When the (010) surface plane of orthorhombic NbCuSn (space group Pnma) (7.8 Å film) is calculated with HSE06 hybrid DFT, the calculated energy band gap is 0.00 eV. When a (101)-oriented film of TaCu (about 10 Å thick ({221} on the underlying cubic axes)) is calculated with DFT (PBEsol), the workfunction is 4.65 eV. As measured, undoped ZrO2 (tetragonal, P42/nmc) has a band gap of 5.8 eV. When a tellurium dopant on a zirconium site in tetragonal zirconia (space group P4₂/nmc) (1 in 8) is calculated with vdW-DF3-opt2, the calculated widest band gap in the vicinity of the Fermi level is 3.231 eV and the calculated electronic gap between occupied and empty levels is 3.231 eV. When a neutral Zn vacancy in Ti4ZnN2 (space group Cmcm) (42-atom cell, from the pure elements) is calculated with HSE06 hybrid DFT (remark: doubtful: it includes the strain energy of another functional's geometry), the formation energy E_f is 1.63 eV.